We ran HSE06 on the (11-20) face of ordered In0.2Ga0.2Al0.6Sb in R3m (film 6.6 angstroms in thickness) and found that its nearest-neighbor distance averaged over all atoms is 2.673 Å, its film thickness measured between the outermost atomic centers is 5.224 Å and its minimum atomic pair distance r_min is 2.640 Å. We ran r2SCAN on the (100) face of MoPt2 in Immm (film 8.2 angstroms in thickness) and found that its nearest-neighbor distance averaged over all atoms is 2.602 Å, its film thickness measured between the outermost atomic centers is 6.806 Å and its minimum atomic pair distance r_min is 2.439 Å. We ran r2SCAN on the (0001) face of V3Ru2Fe2 in R-3m (film 11.8 angstroms in thickness) (remark: doubtful) and found that its nearest-neighbor distance averaged over all atoms is 2.485 Å, its film thickness measured between the outermost atomic centers is 10.86 Å and its minimum atomic pair distance r_min is 2.369 Å. When the (110) face of Ti2RuNiSb2 in I-42d (film 6.3 angstroms in thickness) is calculated with r2SCAN, the nearest-neighbor distance averaged over all atoms is 2.475 Å, the film thickness measured between the outermost atomic centers is 4.781 Å and the minimum atomic pair distance r_min is 2.370 Å. We ran r2SCAN on the (10-10) face of SnHgS2 in P-3m1 (film 12.6 angstroms in thickness) and found that its nearest-neighbor distance averaged over all atoms is 2.710 Å, its film thickness measured between the outermost atomic centers is 12.08 Å and its minimum atomic pair distance r_min is 2.452 Å. When the (11-20) surface of Sc4Pd2AuIn in R-3m (11.8 Å film) is calculated with r2SCAN, the nearest-neighbor distance averaged over all atoms is 2.784 Å, the film thickness measured between the outermost atomic centers is 10.24 Å and the minimum atomic pair distance r_min is 2.602 Å. When the (010) face of AgCuGeSe3 in Cc (film 18.1 angstroms in thickness) is calculated with r2SCAN, the nearest-neighbor distance averaged over all atoms is 2.403 Å, the film thickness measured between the outermost atomic centers is 17.01 Å and the minimum atomic pair distance r_min is 2.314 Å. We ran HSE06 on the (010) surface of Rb2Se5 in C2/m (12.7 Å film) and found that its nearest-neighbor distance averaged over all atoms is 2.670 Å, its film thickness measured between the outermost atomic centers is 12.46 Å and its minimum atomic pair distance r_min is 2.327 Å.